DFT results

formula & symmetry & system & theory & remark & activation energy of diffusion at a fixed vacancy concentration [eV] \\
\hline
IrAl & Pm$\bar{3}$m, #221 & Ti diffusion by exchange with a vacancy, occupying the Ir lattice site, associated with a missing Ir atom & optB86b-vdW on r2SCAN geometries & the same calculation in r2SCAN missed its lab check; an upper bound & 4.48 \\
Ta$_{2}$AlC & P6$_{3}$/mmc, #194 & Nb diffusion by exchange with a vacancy, occupying the Al lattice site, associated with a missing Al atom & optB86b-vdW on r2SCAN geometries & the same calculation in r2SCAN missed its lab check & 1.27 \\